Calculated properties

Compound  Symmetry  Functional  Result  experimental value
monoclinic InGaBr4  P2/c  DFT-r2SCAN  mass density 3.92 g/cc; formation energy with respect to competing phases -13 meV atom⁻¹; cohesive energy (E_coh) 2.70 eV per atom  -
delta-Ni2Al3  -  DFT-r2SCAN  mass density 4.87 g/cc; formation energy with respect to competing phases -25 meV atom⁻¹; cohesive energy (E_coh) 4.66 eV per atom; density of states at the Fermi level 0.23 per eV per atom  density 4.787 g/cm³ (X-ray)